We ran GFN1-xTB (tight binding) on TiSSe (P-3m1, trigonal) (-1% uniaxial strain along [1-100]) (remark: doubtful: it relaxed to a cell whose proportions differ from the given one's by over 8%) and found that its density of electronic states g(E) within roughly 0.2 eV on either side of the Fermi level is 0.587 states/eV per atom, its E(ε) − E(0) is 0.313 meV atom⁻¹ and its uniaxial stress σ (positive in tension) is -0.877 GPa.
We ran DFT-PBEsol on ZrMoN2 (R-3m, rhombohedral) (+1.5% biaxial strain in the (0001) plane) and found that its density of electronic states g(E) within roughly 0.2 eV on either side of the Fermi level is 0.574 states/eV per atom, its E(ε) − E(0) is 6.080 meV atom⁻¹ and its avg. in-plane stress (+ = tension) is 5.874 GPa.